Calculated properties

According to DFT (LDA), a neutral Se-on-Sn antisite in SnGeSe4 (Pc) (36-atom cell) has a calculated largest energy gap near the Fermi level of 1.145 eV and a calculated gap between the highest occupied and lowest unoccupied levels of 1.145 eV.

According to AM05, Ga substituting for Sn (next to 3 S and 3 Te) in Pb4Sn2S3Te3 (P3m1) (1 in 6) has a calculated gap between the highest occupied and lowest unoccupied levels of 0.000 eV.

According to DFT-HSE06, a (11$\bar{2}$0) slab of Mg$_{4}$Ir$_{2}$GeSi (P$\bar{6}$m2) (4.2 Å thick film) has a WF of 3.85 eV.

At the vdW-DF-C09 level, the (100) surface of CsRbSb2S4 (C2) (7.9 Å film) shows a calculated min. direct gap of 2.072 eV.

According to DFT (LDA), the (311) surface of L12 NbRu3 (Pm-3m) (5.8 Å film) has a WF of 4.30 eV.

At the DFT-r2SCAN level, the neutral As$_\text{Ga}$ defect (next to 3 As and 1 Sb) in InGaAsSb (P1) (32-atom simulation cell) shows an average displacement of first-nearest-neighbor atoms away from the defect site of 0.114 angstrom and a largest host-atom relaxation distance of 0.227 angstrom.

At the vdW-DF3-opt1 level, K substituting for Ba in BaCaCdAs2 (Cmc21) (1 in 6) (remark: doubtful: it includes the strain energy of another functional's geometry) shows an energy of substitution of 1.84 eV.

At the DFT-r2SCAN level, a neutral Ag vacancy (site 4 of 4) in CoAg4Al3 (R3m) (32-atom cell) shows a D(E) averaged from about 0.4 eV below to about 0.4 eV above E$_{F}$ of 0.377 states/eV per atom, a spin polarization near E$_{F}$ of -17.49 %, a total magnetic moment per cell of 3.846 μB and a largest atomic spin magnetic moment of 1.066 μB.

According to r2SCAN+rVV10, the Ge$_\text{P}$ defect (next to 4 Ga) in Ga$_{5}$AlP$_{4}$Sb$_{2}$ (Pmm2) (1-in-8 replacement) (remark: doubtful) has a total magnetic moment per cell of 0.333 μB and a largest atomic spin magnetic moment of 0.052 μB.

According to DFT-HSE06, Na$_{2}$CaMgBr$_{6}$ (R3) has a ρ of 3.326 g/cm^3, an average nearest-neighbor distance of 2.764 angstrom, a unit-cell parameter a of 7.258 angstrom, a unit cell dimension c of 19.36 angstrom and a mean bond length at the Na site for 6-fold coordination of 2.993 angstrom.

At the r2SCAN+rVV10+SOC level, Zr$_{2}$NiCu (P2$_{1}$/m) shows a D(E) averaged from about 0.2 eV below to about 0.2 eV above E$_{F}$ of 0.699 states/eV per atom.

According to WC, a (1 0 0) slab of CaFeNiSi$_{2}$ (I$\bar{4}$m2) (11.6 Å thick film) (remark: doubtful: it includes the strain energy of another functional's geometry) has a surface formation energy of 1.94 J/m2.

Experimentally, bulk ZnTiO3 (R-3) has a band gap of 3.1 eV. At the DFT-HSE06 level, a (1 1 0) slab of zinc metatitanate (P$\bar{1}$) (11.7 Å thick film) shows a calculated band gap of 4.66 eV.

At the DFT-PBEsol level, the neutral V$_\text{In}$ defect (next to 4 As) in In$_{5}$GaP$_{4}$As$_{2}$ (P$\bar{4}$m2) (24-atom simulation cell) shows a calculated gap between the highest occupied and lowest unoccupied levels of 0.000 eV.

At the TM level, the Si$_\text{Ga}$ defect (site 1 of 3) in InGa$_{5}$P$_{4}$As$_{2}$ (C222) (1-in-10 replacement) shows a calculated largest energy gap near the Fermi level of 0.881 eV and a calculated gap between the highest occupied and lowest unoccupied levels of 0.000 eV.

According to DFT (LDA), the Li$_\text{Ta}$ defect in Ta$_{2}$AlC MAX phase (P6$_{3}$/mmc) (1-in-16 replacement) (remark: doubtful: it includes the strain energy of another functional's geometry) has an energy of substitution of 1.69 eV.